At the r2SCAN level, the (101̄0) facet of hexagonal Zr₃RhPd₂Al₃ (P6̄2m) (Zr termination above Pd) shows a work function of 3.7 eV.
According to r2SCAN, the (1 1 0) facet of A15 Nb₃Ge (Ge termination above Nb) has a work function of 4.7 eV.
At the r2SCAN level, the (0 0 1) facet of orthorhombic TaNb₂B₄ (Immm) (Nb termination above B) shows a work function of 4.0 eV.
According to r2SCAN, the (1 0 1) facet of orthorhombic Zr₃TiBi₂ (Immm) (Zr termination above Ti) has a work function of 3.3 eV.
According to r2SCAN, the (1 0 0) facet of monoclinic BaYCoMnO₅ (Pm) (CoMnO₃ termination above BaYO₂) has a work function of 4.8 eV.
At the r2SCAN level, the (1 0 0) facet of tetragonal CoIn₃ (P4₂/mnm) (CoIn₂ termination above CoIn₂) shows a work function of 4.0 eV.
According to r2SCAN, the (20-1) surface of Ba2AgMoO6 (C2/m) (ending in Ag over BaO2) has a work function of 3.4 eV.
At the r2SCAN level, the (100) surface of MgPt5P (P4/mmm) (ending in MgPt2 over Pt3P) shows a work function of 4.6 eV.